First-principles data

Compound, Case, Functional, Remark, Result
subsurface interstitial S under the Al/Ru-terminated RuAl(110) surface, "1.3 S atoms/nm², most stable site 2.15 to 4.3 Å deep", rev-vdW-DF2, "metastable, as a structure with a displaced host atom lies lower", largest displacement of a host atom 1.09 Å; strain energy of the host lattice 3.51 eV
N in-diffusion saddle point for the Al termination of Al₃Ti(110), "the most weakly bound atom of an adsorbed layer of 5.7 N atoms/nm² (4 per cell), with the others left on the surface, between its most stable site on the surface and that up to 2.15 Å deep", rev-vdW-DF2, -, "largest displacement of a host atom (in the cell, from all its N atoms together) 0.71 Å; strain energy of the host lattice (in the cell, from all its N atoms together) 2.54 eV"
atomic B on the Al-terminated γ-TiAl(110) surface, "indices of the four-atom cell, 1.5 B atoms/nm², most stable site", rev-vdW-DF2, -, largest displacement of a host atom 0.11 Å; strain energy of the host lattice 0.07 eV
atomic boron incorporated interstitially just below the (110)-oriented Nb surface, "1.6 B atoms/nm², most stable site 2.15 to 4.3 Å deep", rev-vdW-DF2, -, largest displacement of a host atom 0.57 Å; strain energy of the host lattice 1.27 eV
transition state for diffusion of Cl into the Si-terminated C54-TiSi2(111) surface, "axes a < b < c, 1.5 Cl atoms/nm², between its most stable site on the surface and that 2.15 to 4.3 Å deep", rev-vdW-DF2, the clean surface is partly reconstructed; the saddle leads to a state with a displaced host atom, largest displacement of a host atom 1.43 Å; strain energy of the host lattice 3.35 eV
interstitial S atom beneath the IrSi(011) surface with Si termination, "axes b < a < c, 1.3 S atoms/nm², most stable site 2.15 to 4.3 Å deep", rev-vdW-DF2, "a whole plane shifted sideways, so it may depend on the slab's size", largest displacement of a host atom 1.05 Å; strain energy of the host lattice 3.07 eV
the transition state for diffusion of H into the Al-terminated Al3Ta(110) surface, "1.4 H atoms/nm², between its most stable site up to 2.15 Å deep and that 2.15 to 5 Å deep", rev-vdW-DF2, -, largest displacement of a host atom 0.37 Å; strain energy of the host lattice 0.34 eV
Si-terminated hexagonal MoSi₂(101̄1) slab with F in a subsurface interstitial position, "the most weakly bound atom of an adsorbed layer of 5.6 F atoms/nm² (4 per cell), with the others left on the surface, most stable site 2.15 to 4.3 Å deep", rev-vdW-DF2, "metastable, as a structure with a displaced host atom lies lower", "largest displacement of a host atom (in the cell, from all its F atoms together) 0.77 Å; strain energy of the host lattice (in the cell, from all its F atoms together) 2.87 eV"